Computed values

With r²SCAN, we obtain for cubic molybdenum (space group Im-3m, cubic) ([111] tensile test at a constant confining pressure of 8 GPa, other stresses relaxed, stress and strain measured from the hydrostatically compressed state) a length of the most stretched Mo–Mo bond at 27.5% tensile strain of 3.447 Å.